Cd$_2$Zn$_3$S$_3$Se$_2$ (R3m)
functional: MACE-MPA-0+D3(BJ) (machine-learned potential)
min. optical phonon freq. at Γ (imag. as negative): 18.27 cm^-1